* O-bound Ru(CO)$_3$(TMM·H) complex from the reaction of Ru(TMM)(CO)$_3$ (TMM = trimethylenemethane) with surface O-H on amorphous Ta$_2$O$_5$ having 4.7 OH per nm², reaction Ru(CO)3(tmm·H)* + H2 → RuH(CO)3(tmm·H)* + H* (with that H on an atom that held the fragment, and then RuC7H8O3 leaves to the gas), in-plane cell area 1.27 nm², pressure of the gas 10 Pa: transition-state theory on rev-vdW-DF2//r2SCAN+rVV10 (remark: not checked against measurements; an upper limit; one patch of a glass that a learned potential made; the slab has a lower form) log10 of the net turnover frequency in s⁻¹ at 150 °C, neglecting competing reactions -6.6, log10 of the net turnover frequency in s⁻¹ at 250 °C, neglecting competing reactions -4.6, log10 of the net turnover frequency in s⁻¹ at 350 °C, neglecting competing reactions -3.3, log10 of the net turnover frequency in s⁻¹ at 450 °C, neglecting competing reactions -2.3
* beta-Si$_3$N$_4$ in No. 176, H-vacancy pair ($\mathrm{H_{i}}$–$\mathrm{V_{Si}}$), charge -3, Cs symmetry, local vibrational mode: the highest of 2 found about its light atoms, mainly a stretch of N-H: PBEsol at r2SCAN's lattice mode frequency (harmonic) 3084 1/cm